zinc-blende InN, +2.4% strain along [111], no Poisson relaxation | LDA | energy relative to the unstrained structure: 6.567 meV atom⁻¹ | σ (uniaxial, tension positive): 6.026 GPa
CaLiBO₃ in No. 2 | r²SCAN (remark: without LO-TO splitting) | highest optical phonon frequency at Γ: 1273 cm-1
Fe₂InCu₃S₆ in No. 5 | PBEsol (remark: not the ground state) | density of states within about 0.4 eV of the Fermi energy: 0.654 states/eV per atom | spin polarisation near the Fermi level: -21.61 % | largest on-site spin moment: 2.834 Bohr magnetons
HfNi2Ge in P63/mmc | PBEsol | lowest optical phonon frequency at Γ (imaginary shown as negative): 101.6 cm-1 | phonon-limited basal-plane resistivity at 300 K: 20.55 μΩ-cm | c-axis resistivity due to electron-phonon scattering at 300 K: 73.94 μΩ-cm | electron-phonon coupling strength λ: 0.373 | electron mean free path λ (300 K): 6.247 nm
TiZn₆O₈ in No. 225, +1.5% strain along [111], no Poisson relaxation | r2SCAN+D3(BJ)-ATM | ε∞ (isotropic average): 4.726 | directionally averaged long-wavelength refractive index: 2.174 | extraordinary minus ordinary refractive index: 0.011
Ti₂Si₂O₇ in No. 12 | PBEsol | theoretical VBM–CBM gap: 0.00 eV
AgLaSrSeTe₂ in No. 63 | HSE06 | theoretical Eg^dir: 2.002 eV
AlB₄N₃P₂ in No. 160, -2% (0001) biaxial strain | PBEsol | theoretical VBM–CBM gap: 0.00 eV
MgO in No. 216 | RPA@r2SCAN | total energy with respect to the NaCl-type structure: 154.7 meV atom⁻¹
CaMo2O4 in I41/amd | AM05 (remark: doubtful: it includes the strain energy of another functional's geometry) | E_form: -1.94 eV atom⁻¹
In₃Al₂As₂Bi₃ in No. 44 | r²SCAN | mass per unit volume: 6.145 g/cc | average nearest-neighbor distance: 2.696 angstrom | a-axis lattice constant: 4.460 angstrom | lattice parameter b: 4.490 angstrom | c lattice constant: 31.71 angstrom | mean bond length between the Bi site and its 4 nearest neighbours: 2.805 angstrom
Mo₅Nb₂V in No. 139 | HSE06 | E_form: -0.11 eV atom⁻¹
Au₄K₄Se₂TeS in No. 44 | r²SCAN | hole effective mass (harmonic mean over directions): 0.778 m₀
Li₂MgSiSe₄ in No. 121 | HISS+SOC | theoretical VBM–CBM gap: 3.84 eV
Ti2NiAu in P4mm | PET-OMat-S (machine-learned potential) | E_form: -0.38 eV atom⁻¹
Zn₅Pt₃ in No. 65 | PBEsol | lowest optical phonon frequency at Γ (imaginary shown as negative): 57.05 cm-1 | electron-phonon coupling strength λ: 0.273 | electron mean free path λ (300 K): 16.07 nm
Ca2Cu in I4/mmm | SevenNet-0 (machine-learned potential) (remark: without LO-TO splitting) | highest optical phonon frequency at Γ: 183 cm-1
SiP in No. 194 | LDA | density of states within about 0.2 eV of the Fermi energy: 0.217 states/eV per atom | average vF: 10.05 10⁵ m/s
Cu₂SrP₄ in No. 139 | LDA | density of states within about 0.2 eV of the Fermi energy: 0.313 states/eV per atom
In₂Ni₃W in No. 123, at the lattice parameters of WNi₃Mg₂ | r²SCAN | lowest optical phonon frequency at Γ (imaginary shown as negative): 84.89 cm-1
W₂Ti₂CN₃ in No. 25 | r²SCAN | electron-phonon coupling strength λ: 0.469 | electron mean free path λ (300 K): 4.877 nm
Sn2AsSe in R-3m | SevenNet-0 (machine-learned potential) (remark: without LO-TO splitting) | highest optical phonon frequency at Γ: 127 cm-1
In2GaAl2Sb5 in R3m | r²SCAN | volume: 31.6 Å^3/atom
V₄C₃O in No. 65 | r²SCAN | volume: 9.0 Å^3/atom